Computed values

Within PBEsol, ZnCd2Te3 (Cmc21) (+2% (010) biaxial strain, out-of-plane dimension fixed) (remark: doubtful) is found to have an energy relative to the unstrained structure of 6.960 meV atom⁻¹.
AlGaAsSb (P3m1) (+0.8% strain applied along the [0001] axis) was studied in PET-OMAD-S (machine-learned potential), where its energy relative to the unstrained structure equals 0.522 meV atom⁻¹ and its uniaxial stress (+ tensile, − compressive) equals 0.821 GPa.
Within LDA, Pb3S2Se (P-3m1) (-0.8% biaxial strain in the (0001) plane) is found to have an energy relative to the unstrained structure of 0.991 meV atom⁻¹ and a mean in-plane stress σ_∥ (positive = tensile) of -0.703 GPa.
Within PBEsol, AlScN2 (P4/mmm) (+1.6% (100) biaxial strain, out-of-plane dimension fixed) is found to have an energy relative to the unstrained structure of 8.824 meV atom⁻¹ and a mean in-plane stress σ_∥ (positive = tensile) of 8.617 GPa.
Within PBEsol, Zn5SeTe4 (Imm2) ((001) biaxial strain, ε = +0.75%) is found to have an energy relative to the unstrained structure of 0.478 meV atom⁻¹ and a mean in-plane stress σ_∥ (positive = tensile) of 0.506 GPa.
WO3 (P4/nmm) (-1.5% biaxial strain in the (100) plane, other dimensions held) was studied in PBE+SOC (remark: doubtful: it includes the strain energy of another functional's geometry), where its energy relative to the unstrained structure equals 17.69 meV atom⁻¹.
ZrNF (F-43m) (+0.5% strain applied along the [001] axis) was studied in PBEsol, where its energy relative to the unstrained structure equals 0.281 meV atom⁻¹ and its uniaxial stress (+ tensile, − compressive) equals 1.984 GPa.
CoF2 (P42/mnm) (+2.25% shear strain between [100] and [001]) was studied in MACE-MPA-0 (machine-learned potential), where its energy relative to the unstrained structure equals 0.540 meV atom⁻¹ and its tangential stress equals 0.616 GPa.
Within PBEsol, Si11GeN16 (P1) (+2% uniaxial strain along [001], other dimensions held) is found to have an energy relative to the unstrained structure of 5.035 meV atom⁻¹ and a uniaxial stress (+ tensile, − compressive) of 7.721 GPa.
Sn3Si7 (R3m) (+3% strain applied along the [11-20] axis) was studied in PET-OMAD-S (machine-learned potential), where its energy relative to the unstrained structure equals 5.363 meV atom⁻¹ and its uniaxial stress (+ tensile, − compressive) equals 2.410 GPa.
SnSi5 (P3m1) ((0001) biaxial strain, ε = +2.4%) was studied in LDA, where its energy relative to the unstrained structure equals 13.44 meV atom⁻¹ and its mean in-plane stress σ_∥ (positive = tensile) equals 4.090 GPa.
TiNbPb2O6 (P4/mmm) ((110) biaxial strain, ε = +3.6%) was studied in PBEsol, where its energy relative to the unstrained structure equals 27.87 meV atom⁻¹ and its mean in-plane stress σ_∥ (positive = tensile) equals 9.708 GPa.
In6PNAs4 (Pmm2) ((001) biaxial strain, ε = +2.4%) was studied in PBE, where its energy relative to the unstrained structure equals 6.831 meV atom⁻¹ and its mean in-plane stress σ_∥ (positive = tensile) equals 1.669 GPa.
Sc2InGaO6 (P-3m1) (+2% biaxial strain in the (0001) plane) was studied in PBEsol, where its energy relative to the unstrained structure equals 11.04 meV atom⁻¹ and its mean in-plane stress σ_∥ (positive = tensile) equals 7.249 GPa.
Zn5CdS5Se (P3m1) ((11-20) biaxial strain, ε = +2%) was studied in Stillinger-Weber (force field), where its energy relative to the unstrained structure equals 6.373 meV atom⁻¹ and its mean in-plane stress σ_∥ (positive = tensile) equals 2.315 GPa.
Within PBE, SnGe5N8 (F-43m) (-1.6% strain applied along the [001] axis) is found to have an energy relative to the unstrained structure of 2.007 meV atom⁻¹ and a uniaxial stress (+ tensile, − compressive) of -3.426 GPa.